{"formula": "hexagonal PtAl6Si2", "sg": "P-62m, no. 189", "xc": "PBEsol", "remark": "without LO-TO splitting", "maximum zone-center phonon frequency (no LO-TO splitting) [cm-1]": 385}
{"formula": "TiZr2S2Se4", "sg": "C2/m", "xc": "LDA", "atomic volume [Å^3/atom]": 21.6}
{"formula": "Zr2S3Te", "sg": "Pm", "xc": "BEEF-vdW", "average DOS within approximately ±0.2 eV of the Fermi level [states/eV per atom]": 0.099}
{"formula": "monoclinic Ca2PbWO6", "sg": "C2/m, no. 12", "xc": "HSE06", "E_f [eV atom⁻¹]": -2.31}
{"formula": "ZrCuAg2", "sg": "I-4m2", "xc": "EAM (force field)", "remark": "without LO-TO splitting", "maximum zone-center phonon frequency (no LO-TO splitting) [cm-1]": 193}
{"formula": "cubic MgAuPtAl", "sg": "F-43m, no. 216", "case": "in the MgRhPtAl lattice", "xc": "r2SCAN", "electron-phonon resistivity at 300 K [μΩ cm]": 6.0}
{"formula": "rhombohedral Ba2InBiO6", "sg": "R-3, no. 148", "xc": "PBEsol", "E_f [eV atom⁻¹]": -1.99}
{"formula": "tetragonal VCo2Zn", "sg": "P4/mmm, no. 123", "xc": "RPA@r2SCAN", "E_f [eV atom⁻¹]": -0.10}
{"formula": "hexagonal EuZnSi", "sg": "P6_3/mmc, no. 194", "xc": "HISS", "remark": "without LO-TO splitting", "maximum zone-center phonon frequency (no LO-TO splitting) [cm-1]": 306}
{"formula": "triclinic MgGaAlSeSTe2", "sg": "P1, no. 1", "xc": "LDA", "harmonic average of the effective mass of holes over crystal directions [m_e]": 0.819}
{"formula": "tetragonal CaZnPN", "sg": "P4/nmm, no. 129", "xc": "MACE-MPA-0 (machine-learned potential)", "remark": "without LO-TO splitting", "maximum zone-center phonon frequency (no LO-TO splitting) [cm-1]": 960}
{"formula": "Sr2P2O7", "sg": "C2/m", "xc": "r2SCAN", "E_f [eV atom⁻¹]": -3.00}
{"formula": "GaPSiSe", "sg": "P3m1", "xc": "PBEsol+D3(BJ)", "E_f [eV atom⁻¹]": -0.27}
{"formula": "orthorhombic Ta2NbWAg2", "sg": "Cmmm, no. 65", "xc": "HSE06", "calculated energy band gap [eV]": 0.00}
{"formula": "rhombohedral CdZnSeTe", "sg": "R3m, no. 160", "case": "biaxially strained by +1.6% in the (10-10) plane, cell otherwise fixed", "xc": "PET-OMAD-S (machine-learned potential)", "E_strain [meV per atom]": 4.905, "direction-averaged in-plane stress σip (positive for tension) [GPa]": 1.698}
{"formula": "monoclinic K3Na3O2S", "sg": "Cm, no. 8", "xc": "MACE-MPA-0 (machine-learned potential)", "atomic volume [Å^3/atom]": 25.0}
{"formula": "tetragonal Cd4Zn2Al", "sg": "I4/mmm, no. 139", "xc": "MACE-MPA-0 (machine-learned potential)", "remark": "doubtful: it relaxed to a cell whose proportions differ from the given one's by over 8%", "G_VRH [GPa]": 5.49, "aggregate Young's modulus Y (VRH) [GPa]": 15.79, "elastic modulus C11 [GPa]": 49.73, "elastic modulus C12 [GPa]": 44.53, "elastic modulus C13 [GPa]": 39.29, "elastic modulus C33 [GPa]": 43.03}
{"formula": "orthorhombic W2TiMoSe8", "sg": "Pmm2, no. 25", "case": "applied [010]–[100] shear of +1.5%", "xc": "rVV10", "average DOS within approximately ±0.4 eV of the Fermi level [states/eV per atom]": 0.376, "E_strain [meV per atom]": 0.167, "τ_shear [GPa]": 0.164}
{"formula": "La2PTe", "sg": "R-3m", "xc": "SevenNet-l3i5 (machine-learned potential)", "atomic volume [Å^3/atom]": 31.0}
{"formula": "cubic TaZr3C4", "sg": "Pm-3m, no. 221", "xc": "WC", "atomic volume [Å^3/atom]": 12.3}
{"formula": "FrRb2TaO4", "sg": "I-42m", "case": "-2% biaxial strain in the (001) plane", "xc": "PBEsol", "remark": "without LO-TO splitting", "maximum zone-center phonon frequency (no LO-TO splitting) [cm-1]": 821}
{"formula": "monoclinic Mg3CdO2S2", "sg": "C2, no. 5", "xc": "r2SCAN-L", "harmonic average of the effective mass of holes over crystal directions [m_e]": 3.584}
{"formula": "Pt5Tl", "sg": "Cmmm", "xc": "PBEsol", "atomic volume [Å^3/atom]": 16.0}
{"formula": "hexagonal YNbN2", "sg": "P6_3/mmc, no. 194", "xc": "HSE06", "remark": "without LO-TO splitting", "maximum zone-center phonon frequency (no LO-TO splitting) [cm-1]": 695}
{"formula": "CrB-type MoB", "case": "biaxially strained by +1.6% in the (001) plane, cell otherwise fixed", "experiment": "unstrained MoB (β, Cmcm): band gap = 0 eV (metallic, no gap)", "xc": "revTPSS", "calculated energy band gap [eV]": 0.00}
{"formula": "rhombohedral CdZn4S2Te3", "sg": "R3m, no. 160", "xc": "OFR2", "electron effective mass m* [m_e]": 0.12}
{"formula": "trigonal IrCu3Ag2", "sg": "P-3m1, no. 164", "xc": "MACE-MPA-0 (machine-learned potential)", "remark": "without LO-TO splitting", "maximum zone-center phonon frequency (no LO-TO splitting) [cm-1]": 194}
{"formula": "quartz-type AlAsO4", "xc": "PET-OMat-S (machine-learned potential)", "lowest q = 0 optical phonon frequency ν_opt (minus sign if imaginary) [cm-1]": 50.78}
{"formula": "rhombohedral CaMgSbCl", "sg": "R-3m, no. 166", "xc": "r2SCAN+D3(BJ)", "remark": "without LO-TO splitting", "maximum zone-center phonon frequency (no LO-TO splitting) [cm-1]": 270}
{"formula": "PdZnF4", "sg": "I-4", "xc": "PBEsol", "electron effective mass m* [m_e]": 4.16}
{"formula": "cubic Pd7Ga", "sg": "Fm-3m, no. 225", "xc": "SOGGA", "atomic volume [Å^3/atom]": 14.3}
{"formula": "orthorhombic Nb3WMo6", "sg": "Amm2, no. 38", "xc": "r2SCAN", "mass density [g/cm3]": 10.59, "average nearest-neighbour interatomic distance [angstrom]": 2.740, "lattice constant a [angstrom]": 4.513, "lattice constant b [angstrom]": 4.510, "cell parameter along the c axis [angstrom]": 16.00, "average distance from W to its 8 nearest neighbors [angstrom]": 2.765}